Within PBEsol ΔSCF on r²SCAN+rVV10 geometries, a surface Mg atom (bonded to 5 O, and to Cl of the adsorbate; level with the adsorbate-free surface's top heavy atom; one of 4 alike) beside intact adsorbed HfCl4 on clean MgO(100) slab (coverage 0.71 per nm²) (remark: its lab check passed, but had no case like this; a bond of the surface opens) is found to have a ΔEB(Mg 2p3/2) relative to the substrate line of 0.85 eV.